| Crystal | Space group | Method | Result | expt. |
|---|---|---|---|---|
| Co2Sc3Si3 | Cmcm | DFT (r2SCAN) | calculated density 4.49 g cm⁻³; ΔE vs. competing phases 5 meV per atom; energy of cohesion 5.25 eV atom⁻¹; total DOS at the Fermi energy 0.40 per eV per atom | - |
| OsRu3 | P63/mmc | DFT (r2SCAN) | calculated density 15.05 g cm⁻³; ΔE vs. competing phases 0 meV per atom; energy of cohesion 6.76 eV atom⁻¹; total DOS at the Fermi energy 0.68 per eV per atom | - |
| Ta6CN | P-31c | DFT (r2SCAN) | calculated density 15.47 g cm⁻³; ΔE vs. competing phases 108 meV per atom; energy of cohesion 8.07 eV atom⁻¹; total DOS at the Fermi energy 0.79 per eV per atom | - |
| Mo2Nb3 | I4/mmm | r2SCAN+rVV10 | calculated density 9.30 g cm⁻³; ΔE vs. competing phases -1 meV per atom; energy of cohesion 6.58 eV atom⁻¹; total DOS at the Fermi energy 0.62 per eV per atom | - |
| ScKS2 | P63/mmc | r2SCAN+rVV10 | calculated density 2.71 g cm⁻³; ΔE vs. competing phases -100 meV per atom; energy of cohesion 4.87 eV atom⁻¹ | - |
| cesium metaphosphate (CsPO3) | P21/c | r2SCAN+rVV10 | calculated density 3.90 g cm⁻³; ΔE vs. competing phases -80 meV per atom; energy of cohesion 5.07 eV atom⁻¹ | - |
| niobium diarsenide (NbAs2) | C2/m | DFT (r2SCAN) | calculated density 7.38 g cm⁻³; ΔE vs. competing phases -80 meV per atom; energy of cohesion 4.67 eV atom⁻¹; total DOS at the Fermi energy 0.07 per eV per atom | density = 7.41 g/cm³ (monoclinic) |
| PbSb2Te4 | R-3m | rev-vdW-DF2 | calculated density 6.85 g cm⁻³; ΔE vs. competing phases 6 meV per atom | - |
| Au5Pd5Y2 | C2/m | DFT (r2SCAN) | calculated density 13.32 g cm⁻³; ΔE vs. competing phases 30 meV per atom; energy of cohesion 4.43 eV atom⁻¹; total DOS at the Fermi energy 0.28 per eV per atom | - |
| Al2Pd5Y | I4/mmm | DFT (r2SCAN) | calculated density 8.92 g cm⁻³; ΔE vs. competing phases -36 meV per atom; energy of cohesion 4.93 eV atom⁻¹; total DOS at the Fermi energy 0.24 per eV per atom | - |
| CdAg2SiTe4 | I-42m | r2SCAN+rVV10 | calculated density 5.81 g cm⁻³; ΔE vs. competing phases 13 meV per atom; energy of cohesion 2.99 eV atom⁻¹ | - |
| Sc4ZnIn3 | P4/mmm | DFT (r2SCAN) | calculated density 5.73 g cm⁻³; ΔE vs. competing phases 10 meV per atom; energy of cohesion 3.61 eV atom⁻¹; total DOS at the Fermi energy 0.45 per eV per atom | - |
| Co4YGe6 | I-42m | DFT (r2SCAN) | calculated density 7.64 g cm⁻³; ΔE vs. competing phases 18 meV per atom; energy of cohesion 4.48 eV atom⁻¹; total DOS at the Fermi energy 0.40 per eV per atom | - |
| ScDyCaSe4 | Pnma | DFT (r2SCAN) | calculated density 5.27 g cm⁻³; ΔE vs. competing phases 18 meV per atom | - |
| Ir3TmB2 | P6/mmm | DFT (r2SCAN) | calculated density 16.08 g cm⁻³; ΔE vs. competing phases 4 meV per atom; total DOS at the Fermi energy 0.28 per eV per atom | - |
| ZrCa6O8 | Fm-3m | DFT (r2SCAN) | calculated density 3.51 g cm⁻³; ΔE vs. competing phases 16 meV per atom; energy of cohesion 6.06 eV atom⁻¹ | - |
| Na2Y2O(BO3)2 | P21/c | DFT (r2SCAN) | calculated density 3.99 g cm⁻³; ΔE vs. competing phases -8 meV per atom; energy of cohesion 6.31 eV atom⁻¹ | - |
| InScS3 | R3c | r2SCAN+rVV10 | calculated density 3.94 g cm⁻³; ΔE vs. competing phases 39 meV per atom; energy of cohesion 4.67 eV atom⁻¹ | - |
| Sb2TeS2 | R3m | vdW-DF-cx | calculated density 5.52 g cm⁻³; ΔE vs. competing phases 22 meV per atom | - |
| γ-In2Se3 | P61 | DFT (r2SCAN) | calculated density 5.18 g cm⁻³; ΔE vs. competing phases -24 meV per atom; energy of cohesion 3.17 eV atom⁻¹ | In2Se3 (orthorhombic): density = 5.67 g/cm³; In2Se3 (phase not stated): cohesive energy = 3.05 eV per atom (heats of formation) |
| FeTa4Ge | P4/mcc | DFT (r2SCAN) | calculated density 14.45 g cm⁻³; ΔE vs. competing phases 44 meV per atom; energy of cohesion 6.93 eV atom⁻¹; total DOS at the Fermi energy 0.57 per eV per atom | - |
| Co3MnSc2 | R-3m | revTPSS | calculated density 6.67 g cm⁻³; total DOS at the Fermi energy 0.93 per eV per atom | - |
| Nb5Ge3B | P63/mcm | DFT (r2SCAN) | calculated density 8.33 g cm⁻³; ΔE vs. competing phases -9 meV per atom; energy of cohesion 6.19 eV atom⁻¹; total DOS at the Fermi energy 0.49 per eV per atom | - |
| Zr2InC MAX phase | P63/mmc | DFT (r2SCAN) | calculated density 6.98 g cm⁻³; ΔE vs. competing phases -37 meV per atom; total DOS at the Fermi energy 0.26 per eV per atom | density = 7.1 g/cm³ (theoretical density from lattice parameters) |